ordered GaTe0.5S0.5 (R-3m) | CHGNet 0.3.0 (machine-learned potential) | volume: 22.6 Å³/atom
Ba6GeN2Te (P-6m2) | PBE | volume: 33.4 Å³/atom
ordered Sc0.875Ga0.125N (C2/m) | PBE | volume: 11.3 Å³/atom
ordered Sr0.5Ca0.5 (P4/mmm) | PBEsol+U | volume: 46.1 Å³/atom
Ga3PSb2 (I4/mmm) | PBE | volume: 22.4 Å³/atom
MoCr2O9 (Cmmm) | PBE | volume: 13.7 Å³/atom
NbWSe2Te2 (P3m1), +1.5% biaxial strain in the (0001) plane | optB88-vdW | volume: 25.6 Å³/atom
Hg3Cd3S5Se (P3m1), under biaxial strain of -3% in the (0001) plane | PET-OMAD-S (machine-learned potential) | volume: 24.8 Å³/atom